PBEsol at r²SCAN's lattice predicts that interstitial H in MgO [Fm-3m] (charge -1, Td symmetry) has a mean H–Mg distance (defect H to 4 Mg neighbours) of 1.770 Å.